DFT results

r²SCAN run on Mg4ScS5 [I4/mmm] finished: mean ε2 over 800–2500 nm (interband only, no Drude term) = 1.1